Computed values

C on B's site next to C on B's site in BN (F-43m) (charge +1, spin 1/2, about Cs symmetry, nucleus: B with 4 N at 1.54 to 1.60 Å, 2.55 Å from the atom with the most spin, mean of 2 alike) was studied in r2SCAN on HSE06 geometries, where its e²qQ/h for ¹¹B equals 0.52 MHz and its net unpaired spin inside the atomic Voronoi polyhedron equals 0.009 electrons.